Simulation summary

r²SCAN with a full core hole run on amorphous form of InGaZnO4, O atom (neighbours Ga at 1.83 Å (which has 4 O), Zn at 2.06 Å (5 O), In at 2.12 Å (5 O), Zn at 2.14 Å (5 O)), non-defective cell, melt-quench realization 5, spectrum broadened by 1 eV, photon energies calibrated using the experimental ZnO peak (remark: not checked against measurements; a learned potential made the glass) finished: σ_peak (O K-edge absorption, 1st of 2 peaks) = 1.37 Mb, oxygen K-edge photoabsorption cross section at peak 2 of 2 = 0.41 Mb
LAK with a full core hole on r²SCAN geometries run on a-InGaZnO (In:Ga:Zn = 1:3:6), O atom (neighbours Ga at 1.90 Å (which has 4 O), Zn at 1.92 Å (4 O), Zn at 2.03 Å (4 O), Zn at 2.09 Å (5 O)), non-defective cell, melt-quench realization 3, spectrum broadened by 1 eV, photon energies calibrated using the experimental ZnO peak (remark: not checked against measurements; a learned potential made the glass) finished: σ_peak (O K-edge absorption, 1st of 3 peaks) = 1.00 Mb, oxygen K-edge photoabsorption cross section at peak 2 of 3 = 0.82 Mb, O K-edge XANES peak cross-section (peak 3 of 3) = 0.74 Mb